Calculated properties

CrB-type RhTh was studied in DFT-r2SCAN, where its mean atomic volume equals 23.2 Å³/atom.
Within VASP (PBEsol with hybrid band edges), CuI, doped with 10^16 cm⁻³ S, grown at 350 °C with anion share 0.65 is found to have a log10 hole carrier concentration (cm-3) of 19.00, a log₁₀ of the solubility C_sol in cm⁻³ of 18.06 and a supersaturation expressed as a chemical potential difference of -0.129 eV.
monoclinic Mg₂P₂O₇ [P2₁/c] was studied in DFT-r2SCAN, where its heat of formation equals -2.77 eV per atom.
HfO2: monoclinic HfO2 with 1 Cu, 1 F and 1 H added, and 1 O removed, in charge state +1, structure 7be963 was studied in DFT-r2SCAN, where its E − E_initial equals -2.37 eV.